Computed values

formula; functional; remark; result
half-Heusler YNiSb(110) with a rhombohedral CdCN2(01-12) overlayer; r2SCAN+rVV10 with HSE06 band edges; -; "valence band step from YNiSb to CdCN2 -2.06 eV; conduction band step from YNiSb to CdCN2 1.14 eV"
monoclinic MgMoO4(110) with a rhombohedral RbErO2(10-11) overlayer; r2SCAN+rVV10 with HSE06 band edges; 4f levels left out; "valence band step from MgMoO4 to RbErO2 0.877 eV; conduction band step from MgMoO4 to RbErO2 0.851 eV"
cubic ZrOS(100) with an orthorhombic perovskite BaTiO3(100) overlayer, fit 2; r2SCAN+rVV10 with HSE06 band edges; -; "valence band step from ZrOS to BaTiO3 -1.61 eV; conduction band step from ZrOS to BaTiO3 -1.58 eV"
F-43m InP(110) on F-43m CdSe(110); r2SCAN+rVV10 with HSE06 band edges; -; "valence band step from CdSe to InP 0.355 eV; conduction band step from CdSe to InP 0.347 eV"
trigonal HfS2(0001) with a TiO2(101) (I41/amd) overlayer; r2SCAN+rVV10 with HSE06 band edges; -; "valence band step from HfS2 to TiO2 -1.58 eV; conduction band step from HfS2 to TiO2 0.163 eV"
orthorhombic GdScO3(100) with a cubic BaO(100) overlayer, fit 2; r2SCAN+rVV10 with HSE06 band edges; 4f levels left out; "valence band step from GdScO3 to BaO 1.19 eV; conduction band step from GdScO3 to BaO -1.87 eV"
cubic GaSb(111)A with a trigonal CaI2(0001) overlayer; r2SCAN+rVV10 with HSE06 band edges; -; "valence band step from GaSb to CaI2 -2.24 eV; conduction band step from GaSb to CaI2 1.43 eV"
trigonal Pr2O3(01-11) with a rhombohedral RbLaSe2(0001) overlayer, fit 2; r2SCAN+rVV10 with HSE06 band edges; 4f levels left out; "valence band step from Pr2O3 to RbLaSe2 2.94 eV; conduction band step from Pr2O3 to RbLaSe2 0.610 eV"
R-3m Cs2O(0001) on P-6m2 GaSe(0001); r2SCAN+rVV10 with HSE06 band edges; -; "valence band step from GaSe to Cs2O 0.917 eV; conduction band step from GaSe to Cs2O 1.40 eV"
SiO2(100) (P41212) with a tetragonal CuAlSe2(101) overlayer; r2SCAN+rVV10 with HSE06 band edges; -; "valence band step from SiO2 to CuAlSe2 3.62 eV; conduction band step from SiO2 to CuAlSe2 -1.63 eV"
P42/mnm TiO2(110) on I-42d CuInSe2(101); r2SCAN+rVV10 with HSE06 band edges; -; "valence band step from CuInSe2 to TiO2 -2.49 eV; conduction band step from CuInSe2 to TiO2 0.147 eV"
tetragonal CuGaS2(101) with a tetragonal SrCu2O2(101) overlayer; r2SCAN+rVV10 with HSE06 band edges; -; "valence band step from CuGaS2 to SrCu2O2 -0.623 eV; conduction band step from CuGaS2 to SrCu2O2 0.287 eV"